Hf4Zr3B2C4N2 (C2/m, #12), no spin
functional: r²SCAN
formation energy: -0.7 eV per atom

CuZn2AlS4 (I-42m, #121)
functional: HSE
formation energy: -1.0 eV per atom